compound	symmetry	case	method	remark	result
monoclinic AsCo₄P₃S₄	Cm	-	PET-OMat-S (machine-learned potential)	-	formation energy per atom -0.53 eV per atom
rhombohedral B₆C	R-3m	Ga incorporated on the C sublattice, 25% Ga	r2SCAN	doubtful: the average over energy may be far from the value at the Fermi level itself, and can even change the other way	density of states N(E) averaged over approximately E_F ± 0.4 eV 0.131 states/eV per atom
trigonal CaY₂Te₃ (calcium yttrium telluride)	P-3m1	(11-20) face, 4.4 Å film	PBEsol	-	surface formation energy 0.70 J/m2
VNi2Ga	P4/mmm	-	vdW-DF-cx	-	density of states N(E) averaged over approximately E_F ± 0.2 eV 0.952 states/eV per atom; Fermi-surface average of v_F 3.124 10⁵ m/s